Computed values

| crystal | space group | system | theory | maximum displacement of a host atom from its unrelaxed position [Å] |
|---|---|---|---|---|
| MgZnO2 | P3m1 | neutral O interstitial, 36-atom cell | DFT (PBEsol) | 0.789 |
| YLi2 | Fd-3m, no. 227 | neutral O at an interstitial site (O_i), 24-atom supercell | DFT-LDA | 0.198 |
| B20 CoSi | - | neutral antisite Co on the Si sublattice (Co_Si), 32-atom supercell | DFT (PBE) | 0.111 |
| Ga3Al3As5Sb | P1 | neutral H interstitial, 24-atom cell | r2SCAN meta-GGA | 0.412 |
| Ti2Si3C5 | P3m1 | neutral Li interstitial, 30-atom cell | r2SCAN meta-GGA | 1.034 |
| ordered PbS0.5Se0.5 | R-3m, no. 166 | neutral Li at an interstitial site (Li_i), 28-atom supercell | DFT (PBEsol) | 0.286 |
| SnCa6GeO2 | Fm-3m, no. 225 | neutral Sn self-interstitial (Sn_i), 30-atom supercell | DFT (PBEsol) | 1.866 |
| Eu3Sb5O12 | I-43m, no. 217 | neutral O self-interstitial (O_i), 40-atom supercell | DFT (PBEsol) | 0.170 |
| Ni2NH | P-4m2, no. 115 | neutral O at an interstitial site (O_i), 32-atom supercell | DFT (PBEsol) | 0.265 |
| Zr4CN3 | Pmmm, no. 47 | neutral N self-interstitial (N_i), 32-atom supercell | DFT (PBE) | 0.209 |
| Fe2CoNiB2 | Fmm2 | neutral C interstitial, 36-atom cell | DFT (PBEsol) | 0.428 |
| WTi3Si4 | Pmm2 | neutral N interstitial, under -0.5% of biaxial strain in the (001) plane ({10-10} on the underlying hexagonal axes), 32-atom cell | DFT (PBE) | 0.216 |